DFT results

CaB6N6H2 (P3)
functional: r2SCAN+rVV10
magnetic moment per atom: 0.00 μB/atom

CaPd5 (P6/mmm)
functional: r2SCAN+rVV10
ωp,max: 5.75 eV
plasma frequency ratio (largest/intermediate): 1.3

KCrSbO6 (P2/c, no. 13)
functional: r2SCAN
V/N: 15.9 A^3/atom

aluminum niobium oxide AlNbO4 (P2/c, no. 13)
functional: r2SCAN
magnetic moment per atom: 0.00 μB/atom